Al2Si2S3O3 (space group P1, triclinic) was studied in vdW-DF3-opt1, where its volume equals 14.4 Å³/atom.
ScBiS3 (space group R3c, rhombohedral) ([1-100] axis strained uniaxially by -1.6%) was studied in r2SCANh, where its calculated band gap equals 2.42 eV.